Simulation summary

hybrid DFT (HSE06) gives a nearest-neighbor N<sub>O</sub>–Va<sub>Al</sub> pair in theta-Al<sub>2</sub>O<sub>3</sub> (space group C2/m) (charge 0, spin 1, on the Al site with 4 O at a mean 1.77 Å and the O site with 3 Al at a mean 1.83 Å, about Cs symmetry, nucleus: O with 4 Al at 1.84 to 1.99 Å, 2.55 Å from the atom with the most spin, mean of 2 alike) a principal ¹⁷O hyperfine value (smallest in size) of -2.53 MHz, a principal ¹⁷O hyperfine value (middle in size) of -2.54 MHz, a principal ¹⁷O hyperfine value (largest in size) of -8.22 MHz and a core-polarization part of the isotropic ¹⁷O hyperfine coupling of 1.20 MHz.
hybrid DFT (HSE06) predicts that a nearest-neighbor C<sub>O</sub>–Ga<sub>Zr</sub> pair in monoclinic ZrO<sub>2</sub> (charge 0, spin 1/2, on the O site with 3 Zr at a mean 2.09 Å, about C1 symmetry, nucleus: O with 3 Zr at 2.10 to 2.19 Å, 2.77 Å from the atom with the most spin) (remark: this charge is never the stable one) has a principal ¹⁷O hyperfine value (smallest in size) of -7.36 MHz, a principal ¹⁷O hyperfine value (middle in size) of -7.53 MHz, a principal ¹⁷O hyperfine value (largest in size) of -24.0 MHz and a core-polarization part of the isotropic ¹⁷O hyperfine coupling of 4.33 MHz.
hybrid DFT (HSE06) predicts that a nearest-neighbor F<sub>O</sub>–Si<sub>Hf</sub> pair in ferroelectric orthorhombic HfO<sub>2</sub> (charge 0, spin 1/2, on the O site with 3 Hf at a mean 2.10 Å, about C1 symmetry, nucleus: O with 1 Si at 1.72 Å and 3 Hf at 2.27 to 2.33 Å, 1.72 Å from the atom with the most spin) (remark: this charge is never the stable one; the electron may be partly the host's own) has a principal ¹⁷O hyperfine value (smallest in size) of -49.9 MHz, a principal ¹⁷O hyperfine value (middle in size) of -50.0 MHz, a principal ¹⁷O hyperfine value (largest in size) of -74.2 MHz and a core-polarization part of the isotropic ¹⁷O hyperfine coupling of 5.45 MHz.
hybrid DFT (HSE06) gives a nearest-neighbor C<sub>O</sub>–Ti<sub>Hf</sub> pair in ordered Hf<sub>0.5</sub>Zr<sub>0.5</sub>O<sub>2</sub> (space group Pc) (polar orthorhombic phase, Hf and Zr in alternate (001) planes, charge +1, spin 1/2, on the O site with 2 Hf and 1 Zr at a mean 2.11 Å, about C1 symmetry, nucleus: O with 1 C at 1.38 Å, 1 Ti at 1.98 Å and 1 Zr at 2.27 Å, 1.38 Å from the atom with the most spin) (remark: this charge is never the stable one) a principal ¹⁷O hyperfine value (smallest in size) of 7.27 MHz, a principal ¹⁷O hyperfine value (middle in size) of 10.6 MHz, a principal ¹⁷O hyperfine value (largest in size) of -70.0 MHz and a core-polarization part of the isotropic ¹⁷O hyperfine coupling of 22.2 MHz.